Calculated properties

[r2SCAN] YCoC in P42/mmc: average partial charge on yttrium by Bader partitioning = 1.81 e, average partial charge on cobalt by Bader partitioning = -0.10 e, average partial charge on carbon by Bader partitioning = -1.71 e
[r2SCAN] cubic Cu3AsO4 in P-43m: computed energy band gap = 0.00 eV